Calculated properties

Task: estimate the r²SCAN result for Pt substituting for Pd in HfPd2 [I4/mmm] (site fraction 1/18).
Answer: density of states within about 0.4 eV of the Fermi energy 0.497 states/eV per atom

Q: What does GGA-PBE give for C substituting for N in ZrN [I4/mmm] (under -3% of biaxial strain in the (001) plane, 25% C)?
A: The a-axis length is 3.153 angstrom, the length of lattice vector c is 4.713 angstrom, the average distance from the dopant site to its 6 nearest neighbors is 2.252 angstrom and the change in cell volume per atom is 1.188 %.

Q: What does GGA-PBE give for Ti4Fe5CoGa2 [Amm2] (remark: doubtful)?
A: The mean bond length at the Co site for 12-fold coordination is 2.625 angstrom.

When bulk GaS (P63/mmc) is measured, the smallest direct gap is 2.83 eV (single crystal, 298 K, peak position, possibly excitonic, reflection peak).
Q: What does PBE0@PBE give for a two-dimensional structure of GaS [P63mc] (number of layers: 2)?
A: The calculated lowest direct bandgap is 3.704 eV.

Task: estimate the LDA result for a neutral C vacancy in Ge3C [P3m1] (36-atom cell).
Answer: density of states within about 0.4 eV of the Fermi energy 0.187 states/eV per atom

Q: What does GGA-PBEsol give for SrCaZr2Al8 [R3m]?
A: The density of states within about 0.4 eV of the Fermi energy is 0.478 states/eV per atom.

Task: estimate the PBE+D3(BJ) result for Hf2TiZrS8 [P2/m] (remark: doubtful).
Answer: electron band mass 0.59 m_e

Task: estimate the PET-MAD-S 1.6 (machine-learned potential) result for a neutral Te monovacancy (next to 3 Ge) in a sheet of GeSb2SeTe3 (28-site supercell, all Δμ = 0 relative to the elemental phases).
Answer: formation energy E_f 1.39 eV

Q: What does GGA-PBE give for a neutral Cu monovacancy (4-fold site) in hexagonal CuS (36-atom simulation cell)?
A: The density of states within about 0.4 eV of the Fermi energy is 0.383 states/eV per atom.

Task: estimate the GGA-PBE result for the (110) thortveitite-type Cd2As2O7 surface [C2/m] (film thickness 11.1 Å).
Answer: valence band maximum below the vacuum level 7.29 eV

Q: What does optB86b-vdW give for Sr4Sc2TaNbO12 [I4/mmm] (remark: doubtful: it includes the strain energy of another functional's geometry)?
A: The formation energy referenced to the P4/mmm phases of Sr2ScTaO6 and Sr2ScNbO6 is 0.040 meV/atom.

Task: estimate the HSE06@PBE result for As substituting for P (site 4 of 5) in Ga4AlP5 [Cm] (site fraction 1/15).
Answer: calculated maximum bandgap in the neighbourhood of the Fermi energy 2.205 eV and calculated E_gap (HOMO-LUMO) 2.205 eV

Q: What does GGA-PBEsol give for the (010) PdNiSi2 surface [Pmc21] (film thickness 5.8 Å)?
A: The work function φ is 4.34 eV.

Q: What does r²SCAN give for a neutral Li interstitial in anti-Ruddlesden-Popper Ca4Sb2O [I4/mmm] (35-atom cell)?
A: The maximum host-atom displacement is 0.248 angstrom.

Task: estimate the GGA-PBEsol result for the (001) Nb2W5 surface [C2/m] (film thickness 10.5 Å).
Answer: work function φ 3.96 eV

Q: What does GGA-PBE give for a neutral O monovacancy (site 4 of 8) in HfZr2TiO8 [Pm] (24-site supercell, all Δμ = 0 relative to the elemental phases)?
A: The formation energy E_f is 5.45 eV.